Calculated properties

Calculations on InMe3 adsorbed on GaN(0001), with H on three in four of the top Ga atoms (coverage 0.95 per nm², reacted: split into InCH3 (on Ga), CH3 (on Ga) and CH4 (with H from the surface, unbound), 2 In-C bonds opened) with HSE06-D3//r²SCAN+rVV10 (remark: not checked against measurements; the slab has an unscreened polarization field; other products may be lower) yield a reactive adsorption energy from the gas (negative if exothermic) of -3.17 eV.

With r²SCAN+rVV10, we obtain for tetragonal ZrO2 in P42/nmc with Mg at 3.12% of the cation sites, compensating O vacancies at 1.56% and non-compensating O vacancies at 1.56% of the O sites (zero pressure, one Zr31MgO62 SQS) (remark: this method missed its lab check) an energy relative to the polar orthorhombic Pca2_1 phase of 11.8 meV per formula unit.

With r²SCAN+rVV10, we obtain for the reaction SiHCl* → SiCl* + H* (decomposition of an adsorbed fragment; the group's H moves to a surface Ge atom that is two bonds from its site) bridging the two atoms of one dimer (Ge and Ge) on Ge/Si(001)-2×1 with its top layer made of Ge and nothing else adsorbed (2.36 nm² supercell) a zero-point correction to the activation barrier of -0.10 eV and a zero-point correction to the reaction energy of -0.02 eV.

With HISS, we obtain for a regular O atom (as a self-trapping site) near the interface of SiO2 on the polar faces of 4H-SiC (model 3) (1.1 Å into the amorphous SiO2 from interface 1, the Si face, (0001), of 4H-SiC against SiO2, at a site bonded to 2 Si, Fermi level at the VBM of 4H-SiC) (remark: one site in one model; not checked against measurements) a charge-state 0 formation energy measured from the as-built neutral site of 0.00 eV.

Calculations on one Re atom on free-standing monolayer 1H-MoS2 with three empty S columns about one ring with rev-vdW-DF2 on r²SCAN+rVV10 geometries (remark: not checked against measurements; a trap on the path costs more to leave; leaving the opening costs more) yield a barrier to cross the sheet from its landing position of 0.92 eV.

With DFT-r2SCAN, we obtain for Zn2SnO4 (P4122) containing 7.7×10²⁰ cm⁻³ substitutional Hf on Zn sites (3.12% site fraction) (ordered neutral dopants, site coordinated by 6 O, undoped-host r2SCAN lattice, point symmetry 2) (remark: not checked against measurements) an interatomic distance from Hf averaged over its first nearest neighbors (1NN) of 2.083 Å, a shortest distance from Hf to an atom in its first coordination shell of 2.010 Å, a longest Hf nearest-neighbor bond length of 2.167 Å, an off-site displacement of the hafnium atom of 0.06 Å and a mean nearest-neighbour distance at the substitution site in the pristine host of 2.123 Å.

Calculations on N2H4* dissociation to NH2NH* + H* on C2H5/Ru(10-15) with 5.9 C2H5 species/nm² (1.35 nm² cell) with rev-vdW-DF2 (remark: this method missed its lab check on clean surfaces' barriers; the layer rearranges into a lower form than its reference; the layer rearranges into a higher form than its reference, and a lower one may exist; the layer has a lower arrangement that the search missed; the barrier may be too high, as the path starts above the reactants' lowest state; the search may have missed a lower arrangement of the layer) yield a transition-state energy relative to the separately adsorbed products of 1.42 eV.

With DLPNO-CCSD(T)/CBS//B3LYP-D4 plus ωB97M-V/SMD solvation, we obtain for the aqueous reaction between NH2OH and the [SiH2(OH)(BH3)]⁻ anion yielding SiH2(OH)(ONH2) and [BH4]⁻ (pure water as a continuum only, non-dissociated solutes at 1 mol/L) (remark: checked against only a few measurements; continuum solvation is poor at so high a charge) a free-energy change ΔG from reactants to products at 25 °C of -89.8 kJ/mol.